Calculated properties

Task: estimate the MACE-MPA-0 (machine-learned potential) result for tetragonal Ba7GaBi2O2 (I4/mmm).
Answer: B_0 30 GPa